First-principles data

crystal	space group	case	method	remark	result
α-SnO	P4/nmm	Gd on Sn's site	r2SCAN+rVV10	-	nearest-neighbour distance d_NN of Gd (neighbour: O), charge +1 2.24 Å; Gd off-site displacement, q = +1 0.01 Å
WO3	P21/c	gadolinium-on-tungsten substitution (Gd_W)	r2SCAN	this charge state isn't settled	nearest-neighbour distance d_NN of Gd (neighbour: O), charge -1 2.14 Å; Gd off-site displacement, q = -1 0.21 Å; nearest-neighbour distance d_NN of Gd (neighbour: O), charge -3 2.15 Å; Gd off-site displacement, q = -3 0.08 Å
cubic In2O3	-	gadolinium-on-indium substitution (Gd_In), Wyckoff 24d, CN = 6 (O), d_avg = 2.19 Å	DD-RSH-CAM	this charge state isn't settled	nearest-neighbour distance d_NN of Gd (neighbour: O), charge +2 2.23 Å; Gd off-site displacement, q = +2 0.18 Å; nearest-neighbour distance d_NN of Gd (neighbour: O), charge 0 2.24 Å; Gd off-site displacement, q = 0 0.02 Å
α-Ga2O3	R-3c	gadolinium-on-gallium substitution (Gd_Ga)	r2SCAN	-	nearest-neighbour distance d_NN of Gd (neighbour: O), charge +1 2.13 Å; Gd off-site displacement, q = +1 0.34 Å; nearest-neighbour distance d_NN of Gd (neighbour: O), charge 0 2.13 Å; Gd off-site displacement, q = 0 0.28 Å
polar orthorhombic HfO2	Pca21	gadolinium-on-hafnium substitution (Gd_Hf)	DD-RSH-CAM	-	nearest-neighbour distance d_NN of Gd (neighbour: O), charge +1 2.13 Å; Gd off-site displacement, q = +1 0.25 Å; nearest-neighbour distance d_NN of Gd (neighbour: O), charge -1 2.17 Å; Gd off-site displacement, q = -1 0.07 Å
Cu2O	Pn-3m	Gd on Cu's site	r2SCAN	-	nearest-neighbour distance d_NN of Gd (neighbour: O), charge +2 2.17 Å; Gd off-site displacement, q = +2 1.06 Å